hydrogen interstitial in the subsurface region of Pd(111), 6 H adatoms per cell (10.1 nm⁻²), the most weakly bound one moved to its preferred site between 2.15 and 4.3 Å deep while the rest remain adsorbed / rev-vdW-DF2 (remark: this method missed its lab check on pure metals) / energy difference ΔE with respect to H at the surface adsorption site: 0.45 eV
the gas-phase dissociative ionization e⁻ + SiCl(NMe2) → SiCl + NMe2⁺ (rearranged) + 2 e⁻ / B2GP-PLYP-D3(BJ)//ωB97X-D3(BJ) (remark: not checked against measurements) / thermochemical threshold at 0 K: 9.78 eV
the reaction CH3OH* → CH2OH* + H* on Mo(321) precovered with 1.2 PhEt per nm², 1.67 nm² cell, PhEt: ethylbenzene / harmonic transition-state theory on optB88-vdW//rev-vdW-DF2 (remark: the same calculation in rev-vdW-DF2 missed its lab check on clean surfaces' barriers) / log10 k_fwd (s⁻¹) at 200 °C: 6.1 / log10 k_fwd (s⁻¹) at 300 °C: 7.2 / log10 k_fwd (s⁻¹) at 400 °C: 7.9 / log₁₀(k_−1/s⁻¹), reverse step, per site with θ = 1 for each reacting adsorbate, T = 300 °C: 0.8
amorphous In-Ga oxide (In:Ga = 1:5), Ga atom (bonded to 4 O; to 5 O without the defect; 2.49 Å from the defect) at an O vacancy (charge +2; the missing O was bonded to 3 Ga; nearest metals Ga at 2.1 Å, Ga at 2.5 Å, Ga at 2.8 Å, Ga at 3.1 Å and Ga at 3.2 Å) / DFT-r2SCAN (remark: such values missed their lab check; a learned potential made the glass) / C_Q (e²qQ/h) of ⁷¹Ga: 16.8 MHz / asymmetry parameter of the nuclear quadrupole interaction: 0.33
uncovered (-111) face of HfO2 in the monoclinic phase, one impact of a neutral 25 eV Ar atom, polar angle 30° from the surface normal, flight line 0.55 Å from Hf 1.2 Å down from the top and 1.68 Å from O 0.6 Å down from the top, slab temperature 0 K, depth = distance below the highest host atom, negative if above / r²SCAN molecular dynamics (remark: one trajectory, not a mean) / nearest-neighbor distance of the projectile at t = 37 fs: 1.93 angstrom / nearest-neighbor distance of the projectile at t = 45.6 fs: 2.48 angstrom / nearest-neighbor distance of the projectile at t = 54.2 fs: 2.78 angstrom / nearest-neighbor distance of the projectile at t = 62.7 fs: 3.03 angstrom / nearest-neighbor distance of the projectile at t = 71.1 fs: 3.32 angstrom / nearest-neighbor distance of the projectile at t = 79.6 fs: 3.71 angstrom
O adatom on Ir(111) precovered with 6.8 CN per nm², supercell area of 1.03 nm² / RPBE//rev-vdW-DF2 (remark: the same calculation in rev-vdW-DF2 missed its lab check on clean surfaces; the layer rearranges into a higher form than its reference, and a lower one may exist; the search may have missed a lower arrangement of the layer) / energy of formation from H2O(g) and H2(g): 1.29 eV / coverage-induced change in adsorption energy from the clean surface (positive if weaker): 0.45 eV
(0001) surface of β-Si3N4 with NH2 and NH coverages of 6.0 and 6.0 nm⁻², F atom (in C5HF6O2, which has no bond to the surface; bonded to C; one of 6 alike) of reacted hexafluoroacetylacetone (enol) (split into C5HF6O2 (with no bond to the surface) and H (on N)), 0.67 nm⁻² coverage / HSE06 ΔSCF on r²SCAN+rVV10 geometries (remark: not checked against measurements; other products may be lower) / core-level F 1s binding-energy shift relative to F bonded to C in gaseous Hhfac, a mean over 6 such atoms: -2.49 eV
Zn4SeS3 (space group P-43m), point defect P_i, ordered structure, atoms exchanged with the bulk elements / r²SCAN with HSE06 band edges (remark: a lower state may be missing; not checked against measurements) / formation energy with the Fermi level at midgap: 3.31 eV / ground-state defect charge for E_F − E_V = E_g/2: 0.00 e
an O vacancy with added 2 H near the interface of HfO2 on GaN(0001), 0.8 Å into the amorphous HfO2 from interface 1, the Ga face, (0001), of GaN against HfO2 / DFT-r2SCAN (remark: one site in one model; one charge is only metastable; the passivant doesn't stay bonded at the defect; includes a wider rearrangement of the stack; the same calculation in HSE06 missed its lab check) / +3/+2 trap level above the GaN valence band edge: -0.04 eV
(111) face of bare aluminum, ordered monolayer of the carboxylic acid C12H24O3 (R-COOH → RCOO* + ½ H2, R = 11-hydroxyundecyl), molecules packed at 4.15 per nm², 2 to a cell / optB88-vdW on rev-vdW-DF2 geometries (remark: not checked against measurements; noisy by about 0.05 eV) / work function Φ of the uncoated substrate: 4.21 eV
Ti substituting for Mo at the (103)[010] symmetric tilt grain boundary in C11b MoSi2, one solute atom per 0.99 nm² / DFT-r2SCAN (remark: not checked against measurements) / solute binding energy at the most stable site relative to a substitutional site in bulk MoSi2, negative if bound: -0.54 eV
OH-covered β-Ga2O3(010) (terminal hydroxyl density 5.8 nm⁻², bridging hydroxyl density 5.8 nm⁻²), N atom (in C6H18N3Ti; bonded to 2 C and Ti, and to Ga of the surface) of the adsorbed product of the step O-H* + Ti(NMe2)4 → O-Ti(NMe2)3* + HNMe2, 0.73 nm⁻² coverage / r²SCAN+rVV10 (remark: the product may have lower forms) / shortest N–C bond length: 1.46 angstrom / maximum N–C bond length: 1.47 angstrom / bond length d(N-Ti): 2.16 angstrom / distance from adsorbate N to the bonded surface Ga atom: 2.08 angstrom / vertical distance above the highest heavy atom of the adsorbate-free surface: 0.3 angstrom
vapor-phase conversion of ZrF4 to Zr((CH3)3CNH)F3 by protonolysis with (CH3)3CNH2 (byproduct HF) / CCSD(T)//ωB97X-D3(BJ) (remark: the same calculation in ωB97M-V missed its lab check on transition metals' reaction enthalpies) / ΔH_rxn at 298 K: 88.7 kJ mol⁻¹
H-capped (001) face of silicon with 2×1 periodicity, band of the Sn-H stretch of SnH bonded to three Si (one mode per cell) at the reacting site before the step H* + H* → H2(g) (at neighbouring atoms of two dimers in one row (Si-H and Sn-H)), 2.4 nm² surface cell / DFT-PBEsol / mean length of the bonds involved in the stretch: 1.721 angstrom
Ga dangling bond back-bonded to three As atoms near the HfO2/GaAs(110) interface, 1.0 Å into the GaAs from interface 2, the lower (110) face of GaAs against HfO2, total charge 0, reaction: Ga• + HCl → Ga-Cl + H / HISS (remark: one path at one site in one model; the released atom ends up bonded, not free; an end point may not be fully relaxed; not checked against measurements) / ΔE‡ (forward): 0.49 eV / backward barrier: 1.58 eV / reaction energy: -1.09 eV
amorphous SiO2 bearing 2.1 trimethylsiloxy (OSiMe3) groups and 2.1 OH per nm², surface Si atom (bonded to O and 2 C, and to O of the adsorbate; 1.7 Å below the adsorbate-free surface's top heavy atom) beside reacted acetylacetone (enol) (turned into C6H11O2 (with CH3 from the slab, on Si)), 0.69 nm⁻² coverage / r²SCAN ΔSCF on r²SCAN+rVV10 geometries (remark: its lab check passed, but had no case like this; one small patch, and a learned potential made the glass; the surface is metastable, as it has a lower form; other products may be lower) / E_B(Si 2p3/2) (adsorbate-free surface E_vac = 0, calibrated to one experimental line): 106.24 eV / ΔBE(Si 2p3/2) vs. the substrate peak: -2.14 eV / initial-state Si 2p3/2 chemical shift referenced to the substrate signal: -1.82 eV / Si 2p3/2 core-level shift from the substrate line (final-state part only): -0.32 eV
the aqueous cleavage of the Si-O bond of Si(CH=CH2)(CH3)2-OSiH3 (a cluster model of a silylated oxide or low-k film) by OH⁻, 3 further explicit waters, etchant at 1 mol/L, associative path / ωB97M-V/SMD//B3LYP-D4 (remark: this method missed its lab check) / activation free energy at 25 °C (largest rise from the reactants or any earlier minimum): 63.4 kJ mol⁻¹ / log10 k (Eyring, per bond, k in s⁻¹, 25 °C, 1 M etchant): 1.7 / log_10 of the per-bond second-order Eyring rate constant (M⁻¹ s⁻¹) at 25 °C in the dilute limit: 1.7
interstitial O near the interface of SiO2 on the polar faces of Al0.25Ga0.75N, 2.4 Å into the Al0.25Ga0.75N from interface 2, the N face, (000-1), of Al0.25Ga0.75N against SiO2, bonded to 2 Al + 2 Ga at charge +2, bonded to 2 Al + 1 Ga at charge -2 / DFT-HSE06 (remark: one site in one model; a metastable level; includes a wider rearrangement of the stack; the defect moves or rebonds away from this site; its depth differs with its charge; this method missed its lab check) / defect level (+1/0) above E_V of a-SiO2: 2.35 eV / energy from the +1/0 transition level up to the amorphous SiO2 CBM: 5.12 eV
reaction Zr(cyclo[CCHCHCHCH])(Cp)* → Zr(Cp)* + cyclo[CCHCHCHCH]* on Si-terminated ZrSi2(021) (axes c < a < b) / rev-vdW-DF2 (remark: this method missed its lab check) / transition-state energy relative to the adsorbed reactant: 1.82 eV
Pd2Al3 (space group P-3m1), freestanding [10-10]-oriented nanowire, 0.74 nm in diameter,, Al12Pd8 per period, 20 atoms in total / RPBE on rescaled r²SCAN geometries (remark: not checked against measurements; partly reconstructed from the ideal cut; a lower structure may have been missed) / energy per atom relative to the bulk crystal at 0 K: 0.702 eV/atom / energy relative to bulk, normalised to the nominal surface area (T = 0 K): 1.28 J/m2
amorphous In-Ga-Zn oxide (In:Ga:Zn = 5:1:3), O atom (bonded to 3 In; to 4 In without the defect; 1.54 Å from the defect) at an O vacancy holding two H (charge +2; as one H on metal and a hydroxyl; the missing O was bonded to 2 In and 2 Zn; nearest metals In at 1.9 Å, Zn at 2.1 Å, Zn at 2.2 Å, In at 2.6 Å and Zn at 3.7 Å) / HSE06 on r²SCAN geometries (remark: such values missed their lab check; a learned potential made the glass) / nuclear quadrupole coupling constant C_Q of ¹⁷O: -4.28 MHz
Pt(111)/Pca2_1-Hf0.5Zr0.5O2(111)/Pt(111) junction in short circuit, 6 cation planes thick, ordered alloy, fcc Pt strained to fit the film, abrupt single-domain model, polarization counted from cubic fluorite, with W in place of all the outermost cations and 1 O added for each outermost cation at its top interface, polarized away from the top interface / LDA on r²SCAN+rVV10 geometries (remark: not checked against measurements; an electrode reconstructed; sensitive to spin; the film became distorted at an interface) / out-of-plane electric field E_z inside the film (negative if antiparallel to P): 0.6 MV/cm
InAs (space group F-43m), under a constant hydrostatic pressure of 4 GPa, in shear on (111) along [11-2], other stresses relaxed, stress and strain counted from the hydrostatic state / DFT-r2SCAN / relative volume change at 21% shear strain: -1.5 % / relative volume change at 24.5% shear strain: -2.0 % / relative volume change at 28% shear strain: -2.7 % / relative volume change at 31.5% shear strain: -3.4 % / relative volume change at 35% shear strain: -4.3 % / relative volume change at 38.5% shear strain: -5.3 %
Ge monovacancy near the interface between HfO2 and Ge(001), 7.5 Å into the Ge from interface 1 (upper Ge(001) face against HfO2), 4 Ge-bonded site, E_F at VBM(Ge), Ge reservoir / DFT-r2SCAN (remark: one site in one model; a nearby site is lower; a lower state of another sort isn't counted; not checked against measurements) / E_f (q = 0): 2.80 eV